{"formula": "pristine Ru(0001)", "case": "inhibitor layer of p-toluidine (bound by toluidine → C7H8N* + ½ H2), 1.57 nm² cell", "xc": "r²SCAN+rVV10", "remark": "this method missed its lab check on layers' densities and losses", "saturated surface coverage, with filling stopped when sites run out or the energy gain per further molecule is more than 2.0 eV below that of the first [molecules per nm²]": 1.9}
{"formula": "amorphous In-Ga-Zn oxide (In:Ga:Zn = 5:1:3)", "case": "O atom (bonded to 2 In, 1 Ga and 1 Zn; 3.41 Å from the defect) at interstitial H (charge +1; as a hydroxyl; nearest metals In at 2.5 Å, In at 2.6 Å, In at 2.7 Å, In at 2.7 Å and In at 3.0 Å)", "xc": "DFT-r2SCAN", "remark": "such values missed their lab check; a learned potential made the glass", "¹⁷O NMR quadrupolar coupling parameter C_Q [MHz]": -3.65, "η_Q": 0.13}
{"formula": "reaction Rh(acac)(CO)2* → Rh(CH3C(O)CC(CH3)O)(CO)2* + H* on Al/Rh-terminated RhAl(110)", "case": "acac: acetylacetonate", "xc": "rev-vdW-DF2", "remark": "further bonds break past the saddle", "TS C···H distance (bond cleavage) [angstrom]": 1.54, "magnitude of the imaginary frequency at the transition state in the rigid-slab approximation [cm⁻¹]": 911, "total net Bader charge of the adsorbed species in the TS geometry [e]": -1.96, "zero-point energy correction to the forward activation energy [eV]": -0.16}
{"formula": "SiC", "sg": "F4̄3m, No. 216", "case": "in tension along [111], other stresses relaxed", "xc": "DFT-r2SCAN", "lateral strain ε_lat normal to the plane containing the load axis and [11̄0] at 15% longitudinal tensile strain [%]": -0.5, "lateral strain ε_lat normal to the plane containing the load axis and [11̄0] at 17.5% longitudinal tensile strain [%]": -0.4}
{"formula": "Sn(acac)2 on hydroxylated α-Al₂O₃(0001) (15.3 bridging OH/nm²)", "case": "coverage 0.73 per nm², intact", "xc": "r²SCAN+rVV10", "remark": "not checked against measurements", "ΔE_ads (negative means binding) [eV]": -1.46}
{"formula": "wurtzite AlN", "case": "silicon at the aluminum position (SiAl), charge +1, no free-carrier scattering, 1e20 defects/cm³, averaged over directions", "xc": "HSE06 (partly with r²SCAN force constants) + T-matrix and Boltzmann transport", "remark": "the same calculation in r2SCAN missed its lab check on dopants that give free carriers; the defect's scattering is probably a little low", "κ_lat(200 K) [W/m·K]": 590, "κ_lat(400 K) [W/m·K]": 203, "κ_lat(600 K) [W/m·K]": 123}
{"formula": "gaseous Ni(NH2)⁻", "case": "triplet, anion of: amidonickel", "xc": "ωB97X-D3(BJ)", "remark": "a ground state's spin is unsure", "R_Ni–N [angstrom]": 1.863}
{"formula": "glassy InGaZnO₄", "case": "O atom (neighbours Ga at 1.82 Å (which has 3 O), Ga at 1.85 Å (4 O), Zn at 1.97 Å (4 O); 2.85 Å from the defect) at an O vacancy (charge +1; the missing O was bonded to 1 In, 1 Ga and 1 Zn; nearest metals Ga at 1.7 Å, Zn at 2.1 Å, In at 2.4 Å, Zn at 3.0 Å and Ga at 3.5 Å)", "xc": "LAK on r²SCAN geometries", "remark": "a learned potential made the glass; this form is never the stable one in HSE06", "s-projected atomic spin population (PAW sphere) [electrons]": 0.005, "α minus β p-electron population in the atom's PAW sphere [electrons]": 0.051}
{"formula": "β-Si₃N₄", "case": "antimony at the nitrogen position (SbN), in its lowest form at each charge", "xc": "DFT-HSE06", "remark": "not checked against measurements", "trace of the relaxation volume tensor for q = -2, E_F at the VBM [Å3]": 14.3, "relaxation volume in charge state -2 with the Fermi level at the conduction band minimum [Å3]": 9.9, "change in formation energy per unit tensile biaxial strain in the (001) plane for charge state -2 with the Fermi level at the valence band maximum [meV/%]": -188, "rate of change of the formation energy with uniaxial-stress tensile strain along [100], q = -2, Fermi energy at the valence band edge, lowest value over orientations [meV/%]": -153, "maximum strain derivative of the defect formation energy over orientations, uniaxial tension along [100], charge state -2, Fermi level at the VBM [meV/%]": 73}
{"formula": "diamond cubic Si", "sg": "Fd3̄m, No. 227", "case": "gallium at a substitutional site (GaSi), charge -1, no free-carrier scattering, 1e20 defects/cm³", "xc": "PBEsol (partly with r²SCAN force constants) + T-matrix and Boltzmann transport", "remark": "the same calculation in r2SCAN missed its lab check on dopants that give free carriers", "mean phonon-defect scattering rate τ⁻¹ at 1 THz from the mass perturbation V_M alone [ns⁻¹]": 0.078, "mean phonon-defect scattering rate τ⁻¹ at 1.5 THz from the mass perturbation V_M alone [ns⁻¹]": 0.49, "mean phonon-defect scattering rate τ⁻¹ at 2 THz from the mass perturbation V_M alone [ns⁻¹]": 2.2, "mean phonon-defect scattering rate τ⁻¹ at 3 THz from the mass perturbation V_M alone [ns⁻¹]": 63, "mean phonon-defect scattering rate τ⁻¹ at 4 THz from the mass perturbation V_M alone [ns⁻¹]": 49, "mean phonon-defect scattering rate τ⁻¹ at 6 THz from the mass perturbation V_M alone [ns⁻¹]": 31}
{"formula": "monoclinic ZrO2", "sg": "P21/c", "case": "Si on Zr's site, charge +1, spin 1/2, about C1 symmetry, nucleus: O with 3 Zr at 2.08 to 2.17 Å, 2.71 Å from the atom with the most spin", "xc": "DFT-HSE06", "a_iso(¹⁷O) [MHz]": -5.50, "axial component of the ¹⁷O hyperfine tensor, (A∥ − A_iso)/2 [MHz]": -4.73, "oxygen-17 quadrupole coupling constant (QCC) [MHz]": 1.07, "quadrupolar asymmetry parameter η_Q": 0.78, "Voronoi atomic spin population ρ [electrons]": 0.025, "s-projected spin magnetization within the atom's PAW sphere [electrons]": 0.001}
{"formula": "amorphous SiO₂ with 4.1 OH/nm²", "case": "MoCl5 adsorbed on a full inhibitor layer of ethanol (bound by EtOH + OH* → C2H5O* + H2O; 3.4 per nm²), less one molecule per cell,, 1.45 nm² cell, gas at 10 Pa", "xc": "transition-state theory on optB88-vdW//r²SCAN+rVV10", "remark": "not checked against measurements; one patch of a glass that a learned potential made; the slab has a lower form; with estimated vibrations", "log10 of the equilibrium site occupancy (fraction of sites) by the intact molecule at 400 °C, neglecting reactions": -5.2}
{"formula": "zinc-blende GaSb", "sg": "F4̄3m, No. 216", "case": "copper at the gallium position (CuGa)", "xc": "DFT-HSE06", "r_min(Cu–Sb), charge state q = 0 [angstrom]": 2.50, "magnitude of the Cu displacement from its lattice site for defect charge 0 [angstrom]": 0.04, "r_min(Cu–Sb), charge state q = -1 [angstrom]": 2.51, "magnitude of the Cu displacement from its lattice site for defect charge -1 [angstrom]": 0.04, "r_min(Cu–Sb), charge state q = -2 [angstrom]": 2.51, "magnitude of the Cu displacement from its lattice site for defect charge -2 [angstrom]": 0.05}
{"formula": "amorphous In-Ga-Zn oxide (In:Ga:Zn = 2:1:2)", "case": "In atom (bonded to 5 O at 2.05 to 2.26 Å), defect-free, quenched sample 1", "xc": "LAK on r²SCAN geometries", "remark": "such values missed their lab check, which had only other elements; a learned potential made the glass", "QCC C_Q for In-115 [MHz]": -256}
{"formula": "bare W(110)", "case": "C atom (in C6H5S; bonded to H and 2 C, and to W of the surface; C-C 1.44 to 1.47 Å, C-surface W 2.20 Å; one of 2 alike) of reacted PhSH (split into C6H5S (on W) and H (on W)), coverage 0.88 per nm²", "xc": "RPBE ΔSCF on r²SCAN+rVV10 geometries", "remark": "not checked against measurements; other products may be lower", "core-level C 1s binding-energy shift (relative to C bonded to H and 2 C in gaseous PhSH, 1.39 and 1.39 Å from its heavy neighbours, after adding the adsorbate-free surface's work function) [eV]": -1.60}
{"formula": "amorphous HfO₂ with 6.7 OH/nm²", "case": "tetrakis(dimethylamido)hafnium adsorbed on a full inhibitor layer of 3-hexyne (bound by hexyne + H* → C6H11*; 2.5 per nm²), 1.19 nm² cell, gas at 10 Pa", "xc": "transition-state theory on r²SCAN+rVV10", "remark": "not checked against measurements; one patch of a glass that a learned potential made; with estimated vibrations", "log10 of the equilibrium site occupancy (fraction of sites) by the intact molecule at 250 °C, neglecting reactions": -8.7}
{"formula": "CoSi₂(111) (bare, Si-Co-Si termination)", "case": "surface Si atom (bonded to 4 Co and 2 Si, and to Zr of the adsorbate; 1.5 Å below the adsorbate-free surface's top heavy atom) beside reacted ZrCl4 (split into Cl3Zr (on Co and Si) and Cl (on Co and Si)), coverage 0.91 per nm²", "xc": "RPBE ΔSCF on r²SCAN+rVV10 geometries", "remark": "its lab check passed, but had no case like this; other products may be lower", "Si 2p3/2 BE (vs. E_F, one-point calibration to experiment) [eV]": 99.45, "Si 2p3/2 BE shift from the substrate signal [eV]": -0.05}
{"formula": "zinc-blende SiGe", "sg": "F4̄3m, No. 216", "case": "pair made of boron at the germanium position and the silicon vacancy (BGe–VSi), an ordered alloy, charge -1, spin 1, about C3v symmetry, nucleus: Si with 4 Ge at 2.40 to 2.42 Å, 2.42 Å from the atom with the most spin, mean of 6 alike", "xc": "r²SCAN on HSE06 geometries", "remark": "the ground state is unsure; the isotropic part lacks core polarization", "isotropic hyperfine interaction with the ²⁹Si nucleus [MHz]": -17.2, "b(²⁹Si) (A∥ = a + 2b) [MHz]": -3.09}
{"formula": "the reaction SiH2OC(CF3)(CHC(CF3)(O))* → hfac* + SiH2* on Ir(211)", "case": "hfac: hexafluoroacetylacetonate", "xc": "rev-vdW-DF2", "TS O···Si distance (bond cleavage) [angstrom]": 2.74, "magnitude of the imaginary frequency at the transition state in the rigid-slab approximation [cm⁻¹]": 131, "total net Bader charge of the adsorbed species in the TS geometry [e]": -0.15, "zero-point energy correction to the forward activation energy [eV]": -0.06}
{"formula": "gaseous GeF(OH)", "case": "name: fluoro(hydroxo)germanium", "xc": "ωB97X-D3(BJ)", "ω_1 (harmonic, 6 modes in ascending order) [cm⁻¹]": 259, "ω_2 (harmonic, 6 modes in ascending order) [cm⁻¹]": 501, "ω_3 (harmonic, 6 modes in ascending order) [cm⁻¹]": 644, "ω_4 (harmonic, 6 modes in ascending order) [cm⁻¹]": 726, "ω_5 (harmonic, 6 modes in ascending order) [cm⁻¹]": 824, "ω_6 (harmonic, 6 modes in ascending order) [cm⁻¹]": 3854}
{"formula": "BH₃/Cu(111)", "xc": "rev-vdW-DF2", "ZPE change on adsorption [eV]": 0.04, "net Bader charge of the adsorbate [e]": -0.35, "adsorption-induced work function shift Δφ for a surface area of 0.9 nm² per adsorbate [eV]": -0.01, "top harmonic vibrational frequency of the adsorbed species [cm⁻¹]": 2225}
{"formula": "Si2=N• dangling bond near the Si₃N₄/Si(111) interface", "case": "3.1 Å into the amorphous Si3N4 from interface 2", "xc": "DFT-HSE06", "remark": "one site in one model", "spin-only total magnetic moment of the supercell, charge state 0 [Bohr magnetons]": 1, "distance from the N atom to its nearest bonded neighbor, Si, in the 0 charge state [angstrom]": 1.727, "q_IAO(N), charge state 0 [e]": -0.82, "maximum on-site spin moment from Hirshfeld partitioning, on N, charge state 0 [Bohr magnetons]": 0.71}
{"formula": "gas-phase reaction MgMe2 + NH3 → MgMe(NH2) + CH4", "xc": "ωB97M-V//PBE0-D3(BJ)", "remark": "not checked against measurements; the barrier from the reactants' complex may be much higher", "one-step activation enthalpy at 298 K relative to the separated reactants [kJ mol⁻¹]": 16.8, "Gibbs free energy of activation at 298 K and 1 bar (one step, relative to separated reactants) [kJ mol⁻¹]": 56, "Gibbs free energy of activation at 500 K and 1 bar (one step, relative to separated reactants) [kJ mol⁻¹]": 83, "Gibbs free energy of activation at 700 K and 1 bar (one step, relative to separated reactants) [kJ mol⁻¹]": 109}
{"formula": "C", "sg": "Fd3̄m, No. 227", "case": "intrinsic SF on (111), repeated every 47 Å", "xc": "DFT-r2SCAN", "remark": "not checked against measurements; a shift away from the gap comes only from the repetition", "calculated decrease in band gap [eV]": 0.012, "VBM shift relative to the perfect crystal [eV]": 0.046, "conduction band offset relative to the perfect crystal (positive upward) [eV]": 0.034}
{"formula": "pristine RuAl(110)", "case": "surface Ru atom (bonded to 6 Al and 4 Ru, and to 2 C of the adsorbate; 0.1 Å above the adsorbate-free surface's top heavy atom) beside intact adsorbed acetylacetone (enol), coverage 1.00 per nm²", "xc": "r²SCAN+rVV10", "minimum Ru–Al bond length [angstrom]": 2.49, "length of the longest ruthenium–aluminum bond [angstrom]": 2.79, "smallest bonded Ru–Ru distance [angstrom]": 2.91, "largest bonded Ru–Ru distance [angstrom]": 3.08, "d(Ru–C_ads) [angstrom]": 2.16}
{"formula": "the reaction Ir(CH2CHCH2)3* → Ir(CH2CHCH2)2* + CH2CHCH2* on Al/Ir-terminated IrAl(110)", "xc": "RPBE//rev-vdW-DF2", "remark": "only an estimate, as no saddle converged; the reactant is unbound in this method, so this means little", "activation energy (E_a) relative to the adsorbed reactant state [eV]": 0.86}
{"formula": "Si (Fd-3m) with As on 0.463% of the Si sites (2.3×10²⁰ cm⁻³)", "case": "periodic array of neutral dopants, at the undoped r2SCAN lattice, no spin-orbit coupling", "xc": "TASK on r²SCAN geometries", "remark": "the same calculation in HSE06 missed its lab check", "height of the Fermi level above the valence band top [eV]": 1.134, "optical m* for n-type carriers [m0]": 0.310, "plasma energy E_p without background dielectric screening [eV]": 1.01}
{"formula": "(114)[11̄0] symmetric tilt GB in C11b-structured WSi₂", "xc": "DFT-PBEsol", "remark": "not checked against measurements", "E_GB [J/m2]": 2.010}
{"formula": "Cs adatom on a freestanding 2H-WS₂ monolayer", "xc": "r²SCAN+rVV10", "remark": "depends on the cell's size; not checked against measurements", "binding energy of the free neutral atom to the sheet (positive if bound) [eV]": 1.88}
{"formula": "reaction Al(iPr-amd)(CH3)2* → Al(iPr-amd)(CH3)* + CH3* on Al-terminated θ-CuAl2(001)", "case": "iPr-amd: N,N'-diisopropylacetamidinate", "xc": "rev-vdW-DF2", "remark": "this method missed its lab check; the barrier may be too low, as DFT didn't follow the whole path", "activation energy (E_a) relative to the adsorbed reactant state [eV]": 0.32, "E_TS relative to the gas-phase reactant [eV]": -0.67}
{"formula": "B–O pair (neutral atoms, isolated)", "case": "lowest electronic state found, classical scattering by the repulsive part of the potential, by centre-of-mass energy", "xc": "scalar-relativistic ωB97M-V", "remark": "not checked against measurements", "transport cross-section σ_tr at E = 100 eV [Å²]": 1.13, "transport cross-section σ_tr at E = 300 eV [Å²]": 0.562, "transport cross-section σ_tr at E = 1000 eV [Å²]": 0.195, "transport cross-section σ_tr at E = 3000 eV [Å²]": 0.0629}
{"formula": "cobalt impurity at the CSL Σ5 (310)[001] symmetric tilt boundary in fcc rhodium", "case": "one solute atom per 0.91 nm²", "xc": "DFT-r2SCAN", "remark": "not checked against measurements", "segregation energy to the free surface, referenced to a substitutional solute in bulk Rh, most favourable site on either fracture surface (negative favours segregation) [eV]": -0.40}